DFT results

S2Se2SnV [P-3m1, no. 164], (0001)-plane biaxial strain: +2% | rVV10 | V/N 22.8 A^3/atom
Sn2Be2SSe3 [P3m1] | PBEsol (remark: without LO-TO splitting) | highest Γ-point phonon frequency 505 cm⁻¹